DFT results

Brittle cleavage parallel to the (10-10) crystallographic plane of Os (osmium) [P63/mmc, #194] (cut between atomic planes 1.58 Å apart) was studied in r2SCAN, where its surface broken bond density Db equals 50.8 per nm² and its longitudinal stiffness coefficient C_nnnn along the plane normal n equals 790 GPa. Within r2SCAN, brittle cleavage parallel to the (210) crystallographic plane of TiC (titanium carbide) [Fm-3m, #225] (cut between atomic planes 0.97 Å apart, with Ti and C outermost on both sides) is found to have a surface broken bond density Db of 28.7 per nm² and a longitudinal stiffness coefficient C_nnnn along the plane normal n of 523 GPa. Within r2SCAN, brittle cleavage parallel to the (111) crystallographic plane of CdS (cadmium sulphide) [F-43m, #216] (cut between atomic planes 2.54 Å apart, with Cd outermost on one side and S on the other) is found to have a surface broken bond density Db of 6.7 per nm² and a longitudinal stiffness coefficient C_nnnn along the plane normal n of 95 GPa.